Computed values

R-3m NaInSe2(01-12) on P63/mmc GaS(0001) by r2SCAN+rVV10 with HSE06 band edges => VBM of NaInSe2 relative to GaS -0.212 eV, CBM of NaInSe2 relative to GaS -0.708 eV